Within HISS, Ca$_{2}$Nb$_{2}$SnGe (#63) (remark: doubtful: it includes the strain energy of another functional's geometry) is found to have an E$_{mix}$ (ref. CaNbGe and CaNbSn, both I4/mmm) of 18.95 meV per atom.